Computed values

2×1-reconstructed Si(100) with both atoms of each dimer terminated by one H apiece, reaction Ru(acac)2(CO)2 → RuC12H14O6* (in which the surface's Si-Si bond parts; Ru(acac)2(CO)2 = bis(acetylacetonato)dicarbonylruthenium), 2.36 nm² supercell, gas pressure 10 Pa
functional: transition-state theory on HSE06-D3(BJ)//r2SCAN+rVV10
remark: r2SCAN+rVV10 missed its lab check on sticking probabilities; with estimated vibrations
log10(net TOF / s⁻¹) at 150 °C, without competing reactions: -23.0
log10(net TOF / s⁻¹) at 250 °C, without competing reactions: -19.0
log10(net TOF / s⁻¹) at 350 °C, without competing reactions: -16.2
log10(net TOF / s⁻¹) at 450 °C, without competing reactions: -14.3

clean W(110), reaction Mo(cht)(CO)3 → C10H7MoO3* + H* (by C-H scission; Mo(cht)(CO)3 = tricarbonyl(cycloheptatriene)molybdenum) at a full inhibitor layer of butanal (bound by butanal → C4H7O* + ½ H2; 4.0 per nm²), A = 1.48 nm² per cell
functional: r2SCAN+rVV10
partial charge of the reacting W atom at the transition state from Bader analysis: 0.11 e
partial charge of the reacting C atom at the transition state from Bader analysis: -0.01 e
partial charge of the reacting H atom at the transition state from Bader analysis: -0.21 e

bare (100) face of TiN, Si2Cl6 adsorbed on a full inhibitor layer of butanethiol (bound by BuSH → C4H9S* + ½ H2; 5.6 per nm²), less one molecule per cell,, 1.78 nm² supercell, gas pressure 10 Pa
functional: transition-state theory on optB88-vdW//r2SCAN+rVV10
remark: not checked against measurements; the reference layer relaxed to a lower form; with estimated vibrations
log10 of the equilibrium fractional coverage by the intact molecule at 400 °C, ignoring reactions: -9.2

dried non-crystalline SiO2 featuring exposed, strained Si sites and free OH groups at an areal density of 1.4 nm⁻², reaction HfCl4 → HfCl3* + Cl* at a full inhibitor layer of (dimethylamino)trimethylsilane (bound by SiMe3(NMe2) → SiC3H9* + C2H6N*; 0.7 per nm²), 1.45 nm² supercell, gas pressure 10 Pa
functional: transition-state theory on rev-vdW-DF2//r2SCAN+rVV10
remark: not checked against measurements; one patch of a glass that a learned potential made; the product can fall back, so it assumes a further step that takes 1 s; the slab has a lower form; with estimated vibrations
log10(net TOF / s⁻¹) at 150 °C, without competing reactions: -1.8
log10(net TOF / s⁻¹) at 250 °C, without competing reactions: -2.9
log10(net TOF / s⁻¹) at 350 °C, without competing reactions: -4.5

2×1-reconstructed Ge(100) with both atoms of each dimer terminated by one H apiece, reaction Ge-H* + RuO4 → Ge-(RuO4·H)*, 1.28 nm² supercell, gas pressure 10 Pa
functional: transition-state theory on optB88-vdW//r2SCAN+rVV10
remark: r2SCAN+rVV10 missed its lab check on sticking probabilities; a lower path may exist; the path was followed in a higher electronic state
log10(k_rev/s⁻¹) at 250 °C: -4.3
log10 of the reactive sticking coefficient at 250 °C: 0.0

OH-terminated amorphous HfO2 (6.7 OH nm⁻²), reaction O-H* + Hf(NMe2)4 → O-Hf(NMe2)3* + HNMe2 (Hf(NMe2)4 = tetrakis(dimethylamido)hafnium) at a full inhibitor layer of 1-octanethiol (bound by OctSH + OH* → C8H17S* + H2O; 4.2 per nm²), less one molecule per cell,, A = 1.19 nm² per cell
functional: optB88-vdW//r2SCAN+rVV10
remark: not checked against measurements; an unconfirmed saddle; one patch of a glass that a learned potential made
ΔETS (vs. separated reactants): 0.59 eV
reaction barrier from the adsorbed state: 1.66 eV
change in transition-state energy due to the inhibitor (inhibited − uninhibited, most favorable site on each): 2.61 eV

amorphous Ta2O5 with 4.7 OH per nm², carrying the product of Mo(cht)(CO)3 → Mo(cht)(CO)2* + CO, H2 adsorbed, 1.27 nm² cell
functional: optB88-vdW//r2SCAN+rVV10
remark: not checked against measurements; one patch of a glass that a learned potential made; the slab has a lower form
adsorption energy of the intact molecule, negative when bound: -0.13 eV

clean Ru(0001), reaction Ta(NtBu)(NMe2)3 → C10H26N4Ta* + H* (by C-H scission; Ta(NtBu)(NMe2)3 = (tert-butylimido)tris(dimethylamido)tantalum) at a full inhibitor layer of (dimethylamino)trimethylsilane (bound by SiMe3(NMe2) → SiC5H14N* + ½ H2; 1.9 per nm²), A = 1.57 nm² per cell
functional: r2SCAN+rVV10
remark: not checked against measurements; an unconfirmed saddle; the inhibitors move aside, over an unknown barrier
reaction barrier from the adsorbed state: 1.43 eV

amorphous Si3N4 surface with 4.3 NH2 nm⁻² and 4.3 NH nm⁻², reaction [C6H5O]* + Hf(NMe2)4 → NMe2* + [C6H5O]Hf(NMe2)3 (Hf(NMe2)4 = tetrakis(dimethylamido)hafnium) at a full inhibitor layer of phenol (bound by phenol → C6H5O* + H*; 1.7 per nm²), less one molecule per cell,, A = 1.16 nm² per cell
functional: optB88-vdW//r2SCAN+rVV10
remark: not checked against measurements; from a constrained structure, not a true saddle; its edge-sharing tetrahedra may be unusually reactive; one patch of a glass that a learned potential made; the slab has a lower form
ΔETS (vs. separated reactants): -0.04 eV
reaction barrier from the adsorbed state: 1.28 eV

native oxide of Co metal (wurtzite CoO(0001) model, 5.7 bridging OH groups per nm²), H2O adsorbed on a full inhibitor layer of 3-hexyne (bound by hexyne + H* → C6H11*; 2.8 per nm²), A = 1.40 nm² per cell
functional: optB88-vdW//r2SCAN+rVV10
remark: r2SCAN+rVV10 missed its lab check on layers' densities and losses; includes a rearrangement of the surface; this method nearly closes the oxide's gap
adsorption energy of the intact molecule, negative when bound: -0.79 eV

clean Cu(111), reaction [C6H5O]* + HfCl4 → Cl* + [C6H5O]HfCl3 at a full inhibitor layer of phenol (bound by phenol → C6H5O* + ½ H2; 4.7 per nm²), A = 1.48 nm² per cell
functional: r2SCAN+rVV10
remark: not checked against measurements; a lower path may exist; from a constrained structure, not a true saddle; the top may be a constrained point on the way into the layer
ΔETS (vs. separated reactants): 0.56 eV

clean Rh(111), reaction HfCl4 → HfCl3* + Cl* at a full inhibitor layer of (dimethylamino)trimethylsilane (bound by SiMe3(NMe2) → SiC5H14N* + ½ H2; 2.0 per nm²), 0.99 nm² supercell, gas pressure 10 Pa
functional: transition-state theory on rev-vdW-DF2//r2SCAN+rVV10
remark: not checked against measurements; from a constrained structure, not a true saddle; its electronic state is in doubt; r2SCAN+rVV10's magnetism here may be an artefact; the inhibitors move aside, over an unknown barrier; the rate leaves out the wait in a deeper state, so may be far too fast; the top may be a constrained point on the way into the layer; with estimated vibrations
lg(k/s⁻¹) for the reaction starting from the adsorbed state, 250 °C: 5.7

a-MoO3 surface (4.1 OH nm⁻²) representing the native oxide of molybdenum, reaction O-H* + Ru(EtCp)2 → O-Ru(EtCp)* + EtCpH (Ru(EtCp)2 = bis(ethylcyclopentadienyl)ruthenium) at a full inhibitor layer of aniline (bound by aniline + OH* → C6H6N* + H2O; 2.7 per nm²), less one molecule per cell,, A = 1.46 nm² per cell
functional: r2SCAN+rVV10
remark: not checked against measurements; an unconfirmed saddle; one patch of a glass that a learned potential made
ΔETS (vs. separated reactants): -0.55 eV
reaction barrier from the adsorbed state: 0.42 eV
change in transition-state energy due to the inhibitor (inhibited − uninhibited, most favorable site on each): -0.42 eV

clean Mo(110), MoO2Cl2 adsorbed on a full inhibitor layer of benzenethiol (bound by PhSH → C6H5S* + ½ H2; 2.0 per nm²), A = 1.54 nm² per cell
functional: transition-state theory on rev-vdW-DF2//r2SCAN+rVV10
remark: not checked against measurements; the inhibitors move aside, over an unknown barrier; with estimated vibrations
kB T² d ln k_des/dT for molecular desorption at 400 °C: 1.85 eV
log10 k_des (k_des in s⁻¹) for desorption of the intact molecule at 250 °C: 0.3
log10 k_des (k_des in s⁻¹) for desorption of the intact molecule at 400 °C: 4.3
log10 k_des (k_des in s⁻¹) for desorption of the intact molecule at 550 °C: 6.8

hydroxylated rutile SnO2(110), with 4.7 terminal OH and 4.7 bridging OH per nm², reaction O-H* + Ru(tmm)(CO)3 → O-Ru(CO)3(tmm·H)* (Ru(tmm)(CO)3 = tricarbonyl(trimethylenemethane)ruthenium), 1.29 nm² cell
functional: r2SCAN+rVV10
remark: this method missed its lab check on barriers; a lower path may exist; other bonds change too; sensitive to the slab's thickness
reaction barrier from the adsorbed state: 1.21 eV
ΔETS (vs. separated reactants): 0.66 eV

pristine amorphous Al2O3, bis(ethylbenzene)molybdenum adsorbed, A = 1.11 nm² per cell
functional: rev-vdW-DF2//r2SCAN+rVV10
remark: this method missed its lab check on desorption; crowded by its periodic images; includes a rearrangement of the surface; one patch of a glass that a learned potential made
adsorption energy of the intact molecule, negative when bound: -1.62 eV

Si0.5Ge0.5(100) with OH on each dimer's Si and H on its Ge, on alternate sides of the row, reaction O-H* + MoOCl4 → O-MoOCl3* + HCl, 1.22 nm² supercell, gas pressure 10 Pa
functional: transition-state theory on optB88-vdW//r2SCAN+rVV10
remark: r2SCAN+rVV10 missed its lab check on sticking probabilities; one random arrangement of the alloy
log10(k_rev/s⁻¹) at 250 °C: 10.7
log10 of the reactive sticking coefficient at 250 °C: 0.0

AlN(0001) slab in which three of every four top aluminum atoms carry NH2 and the fourth carries NH3, reaction Mo(PhEt)2 → Mo(PhEt)* + PhEt (Mo(PhEt)2 = bis(ethylbenzene)molybdenum), 1.00 nm² supercell, gas pressure 10 Pa
functional: transition-state theory on HSE06-D3(BJ)//r2SCAN+rVV10
remark: r2SCAN+rVV10 missed its lab check on sticking probabilities; a higher saddle may lie on the way; a lower path may exist; an unconfirmed saddle; from a constrained structure, not a true saddle; the polar slab has an unscreened field
activation energy of the reaction from the adsorbed state, from the local Arrhenius slope at 250 °C: 2.12 eV
lg(k/s⁻¹) for the reaction starting from the adsorbed state, 250 °C: -6.2

hydroxylated (0001) face of hexagonal wurtzite ZnO with OH in bridging positions at 5.6 groups per nm², reaction [C6H6N]* + HfCl4 → Cl* + [C6H6N]HfCl3 at a full inhibitor layer of aniline (bound by aniline + OH* → C6H6N* + H2O; 4.9 per nm²), less one molecule per cell,, 1.44 nm² supercell, gas pressure 10 Pa
functional: transition-state theory on HSE06-D3(BJ)//r2SCAN+rVV10
remark: not checked against measurements; from a constrained structure, not a true saddle; in the adsorbed product the ligand only bridges to the surface; the constraint may raise the top; the polar slab has an unscreened field; with estimated vibrations
log10(net TOF / s⁻¹) at 150 °C, without competing reactions: -6.6
log10(net TOF / s⁻¹) at 250 °C, without competing reactions: -5.6
log10(net TOF / s⁻¹) at 350 °C, without competing reactions: -4.8

bare C54 TiSi2(001) surface, reaction C6H6N* + H2 → aniline + H* at a full inhibitor layer of aniline (bound by aniline → C6H6N* + H*; 4.5 per nm²), A = 1.57 nm² per cell
functional: rev-vdW-DF2//r2SCAN+rVV10
remark: r2SCAN+rVV10 missed its lab check on layers' densities and losses; other bonds change too; the slab has a lower form
reaction energy to the adsorbed products, relative to the separated reactants: -0.24 eV
reaction energy including product desorption, relative to the separated reactants: 1.37 eV
gaseous product desorption energy: 1.61 eV